Simulation summary

PBEsol predicts that a substitutional vanadium impurity at the scandium site in ScTaN2 (space group P63/mmc) (1 in 8) has a substitution energy of 2.89 eV. MS-B86bl gives a substitutional germanium impurity at the tantalum site (Ge_Ta) in monoclinic indium tantalate (1 in 4) (remark: doubtful: it includes the strain energy of another functional's geometry) a substitution energy of 6.62 eV. r2SCAN+SOC gives a substitutional aluminum impurity at the zinc site (Al_Zn) (site 3 of 6) in Mg2Zn6S5Se3 (space group P3m1) (1 in 18) (remark: doubtful: it includes the strain energy of another functional's geometry) a substitution energy of 1.26 eV. HSE06 predicts that a substitutional palladium impurity at the silver site (Pd_Ag) (site 2 of 5) in SrLaAg10 (space group Pmmm) (1 in 20) has a substitution energy of -0.65 eV. PBEsol gives a substitutional manganese impurity at the copper site (Mn_Cu) in MgHfNiCu (space group F-43m) (1 in 8) a substitution energy of 0.56 eV. HSE06 predicts that a substitutional indium impurity at the thallium site (In_Tl) in TlHCl2 (space group P21/m) (1 in 8) (remark: doubtful: it includes the strain energy of another functional's geometry) has a substitution energy of 0.53 eV. PBEsol predicts that a substitutional iron impurity at the silicon site (Fe_Si) in orthorhombic barium orthosilicate (1 in 4) has a substitution energy of 5.93 eV. r2SCAN gives Nb substituting for Al in TaCo2Al (space group Fm-3m) (1 in 8) a substitution energy of 1.95 eV. LDA predicts that a substitutional tin impurity at the indium site (Sn_In) (site 2 of 2) in BaIrIn2 (space group R3m) (1 in 16) (remark: doubtful: it includes the strain energy of another functional's geometry) has a substitution energy of -0.42 eV. HSE06 predicts that a Re-on-Sn substitution in stannite-type Cu2ZnSnSe4 (sublattice concentration 1/5) has a substitution energy of 2.52 eV. r2SCAN gives a substitutional germanium impurity at the copper site (Ge_Cu) in orthorhombic copper zinc silicon selenide (1 in 8) a substitution energy of 2.48 eV. PBEsol+D3(BJ) gives Cl substituting for Se (site 1 of 3) in Ga8Se3S5 (space group P1) (1 in 6) (remark: doubtful: it includes the strain energy of another functional's geometry) a substitution energy of 0.52 eV.